Simulation summary

- OH-terminated amorphous SiO2 (4.1 OH nm⁻²), (1-ethyl-1,4-cyclohexadiene)(ethylbenzene)ruthenium adsorbed on a full inhibitor layer of trimethoxy(propyl)silane (bound by Si(nPr)(OMe)3 + H* → SiC5H13O2* + CH4O; 2.8 per nm²), 1.45 nm² supercell, gas pressure 10 Pa: transition-state theory on r2SCAN+rVV10 (remark: not checked against measurements; crowded by its periodic images; one patch of a glass that a learned potential made; the slab has a lower form; with estimated vibrations) log10 θ_eq of the intact molecule at 250 °C, neglecting reactions -10.3